Computed values

Formula; Space group; Case; Method; Remark; Result; measured
rutile VO2; P42/mnm; +2.4% biaxial strain in the (001) plane, other dimensions held; DFT (PBEsol); -; "average DOS within approximately ±0.2 eV of the Fermi level 0.550 states/eV per atom; spin polarisation in the vicinity of the Fermi level 85.33 %; maximum local spin moment 1.027 μB; average in-plane stress (σ_xx + σ_yy)/2 (tensile > 0) 11.66 GPa"; -
rhombohedral Zr₃Hf₂O₁₀; R-3m; -; TPSS; doubtful: it includes the strain energy of another functional's geometry; formation enthalpy -3.50 eV per atom; -
trigonal Al₂PAs; P3m1; ε_biax = -1.5% in the (11-20) plane; DFT (PBEsol); -; static dielectric constant κ 11.0; -
orthorhombic AlB₂N₃; Cmcm; -; TPSS; -; computed energy band gap 2.61 eV; -
hexagonal Co₆ZrGe₃Si₃; P-6m2; uniaxially strained by -0.8% along [1-100]; DFT (PBEsol); -; "average DOS within approximately ±0.4 eV of the Fermi level 0.688 states/eV per atom; E(ε) − E(0) 0.811 meV per atom; longitudinal stress in uniaxial tension (+) or compression (−) -2.498 GPa"; -
tetragonal GeSi₃; P-4m2; -; MACE-MPA-0 (machine-learned potential); -; "isotropic shear modulus μ (Hill approximation) 45.68 GPa; E_Hill 115.1 GPa; C11 150.7 GPa; C12 27.99 GPa; C13 59.93 GPa; C33 122.3 GPa"; -
orthorhombic MoWSi₄; Cmmm; ε_biax = -1.5% in the (100) plane; PET-OMAD-S (machine-learned potential); -; volume 13.0 Å^3/atom; -
wurtzite InP; P6₃mc; -; DFT (PBE); -; "C33 121.1 GPa; C44 26.19 GPa; Poisson's ratio (Hill) 0.278; Vickers hardness (empirical model) 4.734 GPa; longitudinal wave speed c_L in a polycrystal 4.711 km s⁻¹; S-wave velocity of the polycrystalline material 2.612 km s⁻¹"; "InP (F-43m): Knoop hardness 5.4 GPa, transverse speed of sound 3.1 km/s; InP (zincblende, F-43m): Poisson's ratio 0.369 (300 K, stress and strain within {111} plane; derived from measured elastic constants, ultrasonic wave velocity), longitudinal speed of sound 5.13 km/s (300 K)"
tetragonal MnS; I-4m2; -; DFT (PBE); doubtful; m_e* 2.70 m_e; -
TiSiC2; Cm; on the lattice of HfSiC2; DFT (PBE); -; m_e* 0.91 m_e; -
trigonal Ag₃Li₃I₅Br; P3m1; -; DFT-LDA; -; volume 24.9 Å^3/atom; -
SrAl2PbO6; P4/mmm; -; MACE-MPA-0 (machine-learned potential); -; volume 11.3 Å^3/atom; -